Compound, Symmetry, Theory, Result
Sr5Zn4Al, P4/mmm, r2SCAN, mean Bader charge (Sr) 1.23 e; mean Bader charge (Zn) -1.22 e; mean Bader charge (Al) -1.31 e
YRuIn, P-62m, r2SCAN, mean Bader charge (Y) 1.61 e; mean Bader charge (Ru) -1.52 e; mean Bader charge (In) -0.10 e
Ta5Ru6Sb, Immm, r2SCAN, mean Bader charge (Ta) 1.20 e; mean Bader charge (Ru) -1.04 e; mean Bader charge (Sb) 0.22 e
PbSO4, Pnma, r2SCAN, mean Bader charge (Pb) 1.60 e; mean Bader charge (S) 4.06 e; mean Bader charge (O) -1.41 e
triple perovskite NaBa3Ir2O9, P6_3/mmc, r2SCAN, mean Bader charge (Na) 0.88 e; mean Bader charge (Ba) 1.63 e; mean Bader charge (Ir) 2.05 e; mean Bader charge (O) -1.10 e
Nb4VSn2, R-3m, r2SCAN, mean Bader charge (Nb) 0.24 e; mean Bader charge (V) 0.58 e; mean Bader charge (Sn) -0.77 e
MoGaAl, P-1, r2SCAN, mean Bader charge (Mo) -0.87 e; mean Bader charge (Ga) -0.28 e; mean Bader charge (Al) 1.15 e
Pd5GaSi, P4/mmm, r2SCAN, mean Bader charge (Pd) -0.33 e; mean Bader charge (Ga) 0.68 e; mean Bader charge (Si) 0.99 e
In3Se4, R-3m, r2SCAN+rVV10, mean Bader charge (In) 1.09 e; mean Bader charge (Se) -0.82 e
NaGdCoWO6, P2_1, r2SCAN+U, mean Bader charge (Na) 0.89 e; mean Bader charge (Gd) 2.18 e; mean Bader charge (Co) 1.45 e; mean Bader charge (W) 3.16 e; mean Bader charge (O) -1.28 e
Ba6IrS2Br3, C2/m, r2SCAN+rVV10, mean Bader charge (Ba) 1.29 e; mean Bader charge (Ir) -2.20 e; mean Bader charge (S) -1.49 e; mean Bader charge (Br) -0.87 e
Na3LaSc2Se6, C2/m, r2SCAN+rVV10, mean Bader charge (Na) 0.86 e; mean Bader charge (La) 1.83 e; mean Bader charge (Sc) 1.83 e; mean Bader charge (Se) -1.34 e
Sr6ZnGa3, P21/m, r2SCAN, mean Bader charge (Sr) 1.19 e; mean Bader charge (Zn) -1.98 e; mean Bader charge (Ga) -1.72 e
V6WGe, Pm-3, r2SCAN, mean Bader charge (V) 0.51 e; mean Bader charge (W) -1.68 e; mean Bader charge (Ge) -1.35 e
Li3Sc(BO3)2, P2_1/c, r2SCAN, mean Bader charge (Li) 0.90 e; mean Bader charge (Sc) 2.16 e; mean Bader charge (B) 2.41 e; mean Bader charge (O) -1.61 e
Y12Fe6Sn, Im-3, r2SCAN, mean Bader charge (Y) 1.18 e; mean Bader charge (Fe) -1.82 e; mean Bader charge (Sn) -2.44 e
Hf2CrIn, P4/mmm, r2SCAN, mean Bader charge (Hf) 0.89 e; mean Bader charge (Cr) -0.82 e; mean Bader charge (In) -0.96 e
scandium(III) telluride, C2/m, r2SCAN+rVV10, mean Bader charge (Sc) 1.69 e; mean Bader charge (Te) -1.13 e
PdIn6, P4/mmm, r2SCAN, mean Bader charge (Pd) -0.81 e; mean Bader charge (In) 0.14 e
CaMg6Al, Amm2, r2SCAN, mean Bader charge (Ca) 1.19 e; mean Bader charge (Mg) 0.20 e; mean Bader charge (Al) -2.37 e
Y5Mg4Al4, I4/m, r2SCAN, mean Bader charge (Y) 1.32 e; mean Bader charge (Mg) 1.22 e; mean Bader charge (Al) -2.87 e
Sc2GeN, R-3m, r2SCAN, mean Bader charge (Sc) 1.64 e; mean Bader charge (Ge) -1.28 e; mean Bader charge (N) -1.99 e
MgIrPdZn, F-43m, r2SCAN, mean Bader charge (Mg) 1.61 e; mean Bader charge (Ir) -1.34 e; mean Bader charge (Pd) -0.72 e; mean Bader charge (Zn) 0.45 e
Cu2Au5Ga, I4/mmm, r2SCAN, mean Bader charge (Cu) 0.37 e; mean Bader charge (Au) -0.27 e; mean Bader charge (Ga) 0.61 e